Simulation summary

We ran hybrid DFT (HSE06) on the selenium vacancy in Be<sub>5</sub>Te<sub>3</sub>Se<sub>2</sub> (I-4m2, #119) and found that its (2+/+) level relative to the valence band maximum is 1.38 eV, its (2+/+) level's depth below the conduction band minimum is 1.28 eV, its (+/0) level relative to the valence band maximum is 1.49 eV and its (+/0) level's depth below the conduction band minimum is 1.16 eV.

When the (001) surface of Sr2CaReO6 (P21/c) (ending in O over O and CaRe) is calculated with DFT (r2SCAN), the electron work function is 3.3 eV.

When a selenium self-interstitial in Mg<sub>2</sub>TeSe (P3m1, #156) is calculated with r2SCAN+rVV10 with HSE06 band edges, the number of unpaired electrons in the +1 charge state is 1, the number of unpaired electrons in the 0 charge state is 0.00 and the number of unpaired electrons in the -2 charge state is 0.00.

We ran DFT (r2SCAN) on the neutral oxygen vacancy in Ca<sub>10</sub>(O<sub>2</sub>)(PO<sub>4</sub>)<sub>6</sub> (P-3, #147) (site 2c at 0 0 0.11, O-rich) and found that its energy of formation is 1.2 eV.